Q: What does HSE06@PBE give for the zinc telluride ZnTe (P6$_{3}$mc, no. 186)?
A: The calculated band gap is 2.26 eV.
Experiment gives ZnTe (F-43m) a band gap of 2.3 eV (bulk).